Computed values

compound, symmetry, theory, remark, highest zone-center phonon frequency [cm⁻¹]
Zr5N4 (zirconium nitride), R-3m, PET-MAD-S 1.6 (machine-learned potential), without LO-TO splitting, 483